DFT results

We ran r2SCAN+rVV10 on the (11-22) surface of 1T-GeTe2 (space group P-3m1) (remark: perhaps lowered by a distortion) and found that its surface energy per unit area is 0.21 J/m^2.
We ran r2SCAN+U on V4Bi6SrO20 (space group P-1, #2) and found that its mean atomic volume is 14.9 A^3/atom.